Simulation summary

Calculations on cobalt replacing nickel (Co_Ni) in monoclinic Al4CuNiRu2 in Cm, no. 8 (1 in 4) with GGA-PBEsol yield a density of states within about 0.4 eV of the Fermi energy of 0.377 states/eV per atom. Calculations on FeCo2Ga in Fm-3m with r²SCAN (remark: doubtful: the average over energy may be far from the value at the Fermi level itself, and can even change the other way) yield a density of states within about 0.4 eV of the Fermi energy of 0.464 states/eV per atom and a spin polarisation near the Fermi level of -21.50 %. With r²SCAN, we obtain for Fe substituting for Pt (next to 12 Pt) in CrPt7 in Fm-3m (3.57% Fe) a density of states within about 0.4 eV of the Fermi energy of 1.154 states/eV per atom, a spin polarisation near the Fermi level of 23.77 %, a total spin moment per cell of 19.27 μ_B and a largest local spin magnetic moment μ_spin of 3.546 μ_B. With HSE, we obtain for Rh4Zn2SnSi in P4/mmm a density of states within about 0.4 eV of the Fermi energy of 0.254 states/eV per atom. With rVV10, we obtain for a neutral vacant sulfur site (Va_S) (site 2 of 5) in trigonal Pt3S5Se5Ti2 in P3m1, no. 156 (45-atom cell) a density of states within about 0.4 eV of the Fermi energy of 0.401 states/eV per atom. Calculations on a neutral vacant zinc site (Va_Zn) (next to 2 Sc, 4 Y and 8 Zn) in tetragonal ScYZn6 in P4/mmm, no. 123 (32-atom cell) with HSE yield a density of states within about 0.4 eV of the Fermi energy of 0.265 states/eV per atom. With GGA-PBEsol, we obtain for neutral interstitial oxygen (O_i) in hexagonal MnNi6Zn in P-6m2, no. 187 (24-atom cell) a density of states within about 0.4 eV of the Fermi energy of 1.089 states/eV per atom, a spin polarisation near the Fermi level of -9.54 %, a total spin moment per cell of 15.98 μ_B and a largest local spin magnetic moment μ_spin of 3.012 μ_B. Calculations on a neutral vacant strontium site (Va_Sr) in tetragonal Ge3IrSr in I4mm, no. 107 (25-atom cell) with r²SCAN yield a density of states within about 0.4 eV of the Fermi energy of 0.426 states/eV per atom. Calculations on a neutral vacant silicon site (Va_Si) in tetragonal nickel disilicide in I4/mmm, no. 139 (under -0.75% of biaxial strain in the (001) plane, 24-atom cell) with DFT-LDA yield a density of states within about 0.4 eV of the Fermi energy of 0.278 states/eV per atom. Calculations on gold replacing niobium (Au_Nb) in trigonal diniobium carbide in P-3m1, no. 164 (1 in 18) with rVV10 yield a density of states within about 0.4 eV of the Fermi energy of 0.445 states/eV per atom. Calculations on nickel replacing platinum (Ni_Pt) (8-fold site) in tetragonal HfPt3Si4Y2 in P-4m2, no. 115 (1 in 9) with r²SCAN yield a density of states within about 0.4 eV of the Fermi energy of 0.331 states/eV per atom. With r²SCAN, we obtain for monoclinic SbTe5 in P2/m, no. 10 a density of states within about 0.4 eV of the Fermi energy of 0.415 states/eV per atom. Calculations on hafnium replacing scandium (Hf_Sc) in tetragonal Au2RhSc in I4/mmm, no. 139 (1 in 9) with GGA-PBEsol yield a density of states within about 0.4 eV of the Fermi energy of 0.418 states/eV per atom. With TPSS, we obtain for a neutral vacant arsenic site (Va_As) (site 1 of 2) in monoclinic As3In6P2Sb in P2/m, no. 10 (24-atom cell) a density of states within about 0.4 eV of the Fermi energy of 0.394 states/eV per atom. With GGA-PBEsol, we obtain for neutral antisite copper on the platinum sublattice (Cu_Pt) (next to 2 Cu and 10 Pt) in L13 CuPt3 (32-atom cell) a density of states within about 0.4 eV of the Fermi energy of 0.950 states/eV per atom. With r2SCAN+D3(BJ)-ATM+SOC, we obtain for neutral interstitial hydrogen (H_i) in monoclinic Al3W in C2/m, no. 12 (32-atom cell) a density of states within about 0.4 eV of the Fermi energy of 0.182 states/eV per atom.